DFT results

1. (0001) surface of α-quartz (SiO2) with 9.7 geminal silanol groups per nm², N atom (in C8H25N4Zr; bonded to 2 C and Zr; one of 3 alike) of reacted Zr(NMe2)4 (turned into C8H25N4Zr (with H from the slab, on O)), coverage 0.70 per nm²: PBEsol ΔSCF on r²SCAN+rVV10 geometries (remark: its lab check passed, but had no case like this; other products may be lower) core-level N 1s binding energy (from the vacuum level of the adsorbate-free surface, calibrated to one measured line) 402.76 eV